compound & symmetry & system & method & remark & static dielectric constant κ \\
\hline
LaNbSe4 & P2/c & - & PBEsol & doubtful & 30 \\
LaSc$_{5}$O$_{9}$ & Cm, No. 8 & -1.6% strain applied along the [010] axis & PBEsol & - & 23 \\
SnGeSiO$_{6}$ & P312, No. 149 & ε$_{biax}$ = -4.5% in the (0001) plane, all other strains zero & r2SCAN & - & 10 \\
CsNa$_{2}$SbSe$_{3}$S & Cm, No. 8 & - & r2SCAN & - & 7 \\